Computed values

compound, space group, theory, Fermi-level DOS including spin-orbit effects [per eV per atom]
Ta5B2As, "I4/mcm, tetragonal", r2SCAN, 0.17